{"formula": "rhombohedral NdZnPO", "sg": "R-3m, No. 166", "case": "CB electrons", "xc": "HSE06", "peak relaxation-time-normalized power factor at 300 K [×10¹⁰ W/(m K² s)]": 27, "peak relaxation-time-normalized power factor at 600 K [×10¹⁰ W/(m K² s)]": 60, "peak relaxation-time-normalized power factor at 900 K [×10¹⁰ W/(m K² s)]": 84}
{"formula": "rhombohedral Sr3AgSbO6", "sg": "R-3c, No. 167", "case": "hole-type charge carriers", "xc": "r²SCAN + spin-orbit coupling", "remark": "The holes are so heavy that they may hop rather than move in bands, which the calculation assumes", "peak relaxation-time-normalized power factor at 300 K [×10¹⁰ W/(m K² s)]": 12, "peak relaxation-time-normalized power factor at 600 K [×10¹⁰ W/(m K² s)]": 13, "peak relaxation-time-normalized power factor at 900 K [×10¹⁰ W/(m K² s)]": 12}
{"formula": "K2AgSb", "sg": "Cmcm", "case": "electrons", "xc": "r²SCAN + spin-orbit coupling", "peak relaxation-time-normalized power factor at 300 K [×10¹⁰ W/(m K² s)]": 8.2, "peak relaxation-time-normalized power factor at 600 K [×10¹⁰ W/(m K² s)]": 24, "peak relaxation-time-normalized power factor at 900 K [×10¹⁰ W/(m K² s)]": 43}
{"formula": "cubic BaSrAuSb", "sg": "F-43m, No. 216", "case": "hole-type charge carriers", "xc": "r²SCAN + spin-orbit coupling", "remark": "The undoped crystal's own electrons and holes change the coefficient by 10 μV/K or more up to 10¹⁹ per cm³ at 900 K, and the second set's often at heavier doping and lower temperature too. Those values hang on the gap, and on giving electrons and holes the same relaxation time. r2SCAN usually makes a gap too narrow. HSE06 gives these bands a gap of 0.85 eV", "peak relaxation-time-normalized power factor at 300 K [×10¹⁰ W/(m K² s)]": 28, "peak relaxation-time-normalized power factor at 600 K [×10¹⁰ W/(m K² s)]": 80, "peak relaxation-time-normalized power factor at 900 K [×10¹⁰ W/(m K² s)]": 120}